Calculated properties

1. ZnNi3O4 (space group I4/mmm): HSE06 total magnetic moment per atom 0.00 μB/atom
2. rhombohedral Pb5Ir3O14 (lead iridium oxide) (space group R-3m): r2SCAN total magnetic moment per atom 0.00 μB/atom
3. monoclinic MgTi3Ta2C6 (magnesium titanium tantalum carbide) (space group C2/m): r2SCAN total magnetic moment per atom 0.00 μB/atom
4. Mn5Rh4Au4Sn (space group P4/nmm): r2SCAN total magnetic moment per atom 0.35 μB/atom
5. trigonal SrBr2 (strontium bromide) (space group P-3m1): r²SCAN+rVV10 total magnetic moment per atom 0.00 μB/atom
6. Bi8Al2CrSi9O36 (space group P1): r2SCAN total magnetic moment per atom 0.00 μB/atom
7. monoclinic La2MgTiO6 (lanthanum magnesium titanium oxide) (space group P21/c): r²SCAN+U total magnetic moment per atom 0.00 μB/atom
8. rhombohedral Sc7SrAs4S4 (space group R-3m): r2SCAN total magnetic moment per atom 0.00 μB/atom